DFT results

formula, case, method, remark, C_Q (e²qQ/h) of ¹⁷O [MHz]
amorphous InGaZnO4, "O atom (bonded to 1 Ga and 3 Zn at 1.94 to 2.02 Å), non-defective cell, melt-quench realization 4", LAK on r2SCAN geometries, such values missed their lab check; a learned potential made the glass, 1.34